DFT results

tetragonal PdSe in P4₂/mmc, (101) face, 12.7 Å film; v2-sregTM; density of states within about 0.2 eV of the Fermi level: 0.175 states/eV per atom
Mg2ZrAgAuGa2 in P2/m; vdW-DF3-opt2 (remark: doubtful: it includes the strain energy of another functional's geometry); energy of mixing from Mg2ZrAu2Ga2 and Mg2ZrAg2Ga2 in the R-3m structure: 1.609 meV/atom